DFT results

| Formula | Symmetry | Case | Method | V/N [Å³ per atom] |
|---|---|---|---|---|
| Ga5P4Sb | I-4m2 | - | PET-OMAD-S (machine-learned potential) | 21.6 |
| Ba1 O4 Ru1 Sr1 | I4mm | +2% (001) biaxial strain | PET-MAD-S 1.6 (machine-learned potential) | 14.7 |
| Al1 Co1 | P6̄m2 | - | revPBE | 12.6 |
| In2GaPSb2 | I-4m2 | +1% uniaxial strain along [001] | PET-OMAD-S (machine-learned potential) | 29.4 |
| CdAlInTe4 | I-4 | at 1 GPa | PET-OMat-S+D3(BJ) (machine-learned potential) | 32.0 |
| Mo1 Nb1 Se8 W2 | Pmm2 | [001] axis strained uniaxially by -3.6% | GFN1-xTB (tight binding) | 18.2 |
| Al2 Cu1 S5 Sn1 | P3m1 | - | LDA | 17.6 |
| Ag1 Sn3 | Pm3̄m | - | PBE | 25.5 |